{"formula": "Ba₄BiSe₂", "sg": "I4₁/amd, tetragonal", "case": "La_Ba center, 1 in 16", "xc": "LDA", "remark": "doubtful: it includes the strain energy of another functional's geometry", "substitution energy [eV]": 0.7}
{"formula": "alpha-cadmium diphosphide", "case": "Te_P center (site 2 of 2), 1 in 16", "xc": "SevenNet-0+D3(BJ) (machine-learned potential)", "substitution energy [eV]": 0.6}
{"formula": "TlHSnF₆", "sg": "P1, triclinic", "case": "Sb_Sn center, 1 in 4", "xc": "PBEsol", "remark": "doubtful", "substitution energy [eV]": 1.7}
{"formula": "YSi₂ (yttrium disilicide)", "sg": "P6/mmm, hexagonal", "case": "Ti_Si center, 1 in 24", "xc": "HSE06", "remark": "doubtful: it includes the strain energy of another functional's geometry", "substitution energy [eV]": 0.0}
{"formula": "L10 AuCu", "sg": "P4/mmm", "case": "Mn substituting for Cu, 1 in 16", "xc": "PBEsol", "remark": "doubtful", "substitution energy [eV]": 0.3}
{"formula": "SrIrIn₄", "sg": "Pmma, orthorhombic", "case": "Pb_In center (next to 2 Ir), 1 in 16", "xc": "HSE06", "remark": "doubtful: it includes the strain energy of another functional's geometry", "substitution energy [eV]": 0.8}
{"formula": "GaS (gallium(II) sulfide)", "sg": "R3̄m, rhombohedral", "case": "Co_S center, 1 in 14", "xc": "vdW-DF2", "substitution energy [eV]": 3.6}
{"formula": "RuCo5Al6", "sg": "C2/m", "case": "Ir substituting for Co (site 1 of 3), 1 in 15", "xc": "r²SCAN+rVV10", "substitution energy [eV]": -0.9}
{"formula": "Ti₂Rh", "sg": "I4/mmm, tetragonal", "case": "Cu_Ti center, 1 in 18", "xc": "MACE-MPA-0 (machine-learned potential)", "substitution energy [eV]": 1.0}
{"formula": "cubic perovskite cesium strontium fluoride", "case": "Sc_Sr center, 1 in 8", "xc": "r²SCAN+D3(BJ)", "substitution energy [eV]": 1.9}
{"formula": "Hf₃N", "sg": "R3̄c, rhombohedral", "case": "Ti_Hf center, 1 in 24", "xc": "HSE06", "substitution energy [eV]": 0.1}
{"formula": "Mg₂ZrTiN₄", "sg": "P2/m, monoclinic", "case": "C_N center (next to 3 Mg, 1 Ti and 2 Zr), 1 in 16", "xc": "r²SCAN+rVV10", "substitution energy [eV]": 4.2}
{"formula": "InS (indium monosulfide)", "sg": "Pnnm, orthorhombic", "case": "Zn_S center, 1 in 16", "xc": "r²SCAN+SOC", "substitution energy [eV]": 3.9}
{"formula": "Hf₃Ta₂S₃Se₇", "sg": "P3m1, trigonal", "case": "Cl_Se center (site 4 of 7), 1 in 21", "xc": "r²SCAN+D3(BJ)", "substitution energy [eV]": -0.6}
{"formula": "Sn₅BiSe₆", "sg": "C2/m, monoclinic", "case": "Pb_Sn center (site 3 of 3), 1 in 20", "xc": "optB88-vdW", "remark": "doubtful: it includes the strain energy of another functional's geometry", "substitution energy [eV]": -0.4}
{"formula": "Cu3SbS4", "sg": "Pmn21", "case": "Ti substituting for Sb, 1 in 4", "xc": "HSE06", "remark": "doubtful: it includes the strain energy of another functional's geometry", "substitution energy [eV]": -2.9}
{"formula": "MgIrPtZn", "sg": "F-43m", "case": "Pd substituting for Pt, 1 in 8", "xc": "r2SCAN", "substitution energy [eV]": 0.2}
{"formula": "Mg₂Rh", "sg": "P6̄2m, hexagonal", "case": "Ag_Mg center (12-fold site), 1 in 18", "xc": "rVV10", "remark": "doubtful: it includes the strain energy of another functional's geometry", "substitution energy [eV]": 0.7}
{"formula": "chalcopyrite cadmium tin arsenide", "case": "Co_Cd center, 1 in 8", "xc": "HSE06", "remark": "doubtful: it includes the strain energy of another functional's geometry", "substitution energy [eV]": 2.2}
{"formula": "TiV₃O₈", "sg": "P1, triclinic", "case": "Fe_V center (site 1 of 3), 1 in 9", "xc": "LDA", "remark": "doubtful: it includes the strain energy of another functional's geometry", "substitution energy [eV]": 3.8}
{"formula": "BaN₆ (barium azide)", "sg": "P2₁/m, monoclinic", "case": "Sr_Ba center, 1 in 4", "xc": "MACE-MPA-0 (machine-learned potential)", "substitution energy [eV]": 0.1}
{"formula": "In₄Al₃As₂Sb₅", "sg": "Cm, monoclinic", "case": "Sn_Al center (next to 4 Sb), 1 in 9", "xc": "r²SCAN+SOC", "remark": "doubtful: it includes the strain energy of another functional's geometry", "substitution energy [eV]": 1.1}
{"formula": "MgScPt", "sg": "P31m, trigonal", "case": "Au_Pt center (next to 6 Mg and 3 Sc), 1 in 18", "xc": "LDA", "remark": "doubtful: it includes the strain energy of another functional's geometry", "substitution energy [eV]": 0.9}
{"formula": "YSc3In2N6", "sg": "C2", "case": "C substituting for N (site 1 of 3), 1 in 18", "xc": "HSE06", "substitution energy [eV]": 4.0}
{"formula": "P (phosphorus)", "case": "Te_P center in a sheet, 1 in 48", "xc": "HSE06", "substitution energy [eV]": 1.6}
{"formula": "L12 Fe₃Pt", "sg": "Pm3̄m, cubic", "case": "In_Fe center, 1 in 24", "xc": "r2SCAN", "remark": "doubtful: the cells may differ in a second way, such as a distortion that only some of them made, so their differences needn't come from the stated change", "substitution energy [eV]": 0.0}
{"formula": "NaLaFeWO6", "sg": "P21", "case": "Lu substituting for La, 1 in 4", "xc": "HSE06", "substitution energy [eV]": 0.4}
{"formula": "BeZnTe₂", "sg": "Cm, monoclinic", "case": "Al_Zn center (site 2 of 2), 1 in 8", "xc": "PBEsol", "remark": "doubtful: it relaxed to a cell whose proportions differ from the given one's by over 8%", "substitution energy [eV]": 1.5}
{"formula": "PtPd₃In₄", "sg": "R3, rhombohedral", "case": "Cu_Pd center, 1 in 12", "xc": "r2SCAN", "substitution energy [eV]": 1.1}
{"formula": "Cs₃CdBr₅", "sg": "I4/mcm, tetragonal", "case": "Al_Cd center, 1 in 4", "xc": "PBEsol", "substitution energy [eV]": 0.9}
{"formula": "Cs₂Ag₂HfSe₄", "sg": "C222, orthorhombic", "case": "Nb_Hf center, 1 in 4", "xc": "TM", "remark": "doubtful: it includes the strain energy of another functional's geometry", "substitution energy [eV]": 2.3}
{"formula": "Hf₃Co₂Ni₄Si₆", "sg": "C2/m, monoclinic", "case": "Zn_Ni center (site 1 of 2), 1 in 12", "xc": "PET-OMat-S (machine-learned potential)", "substitution energy [eV]": 1.3}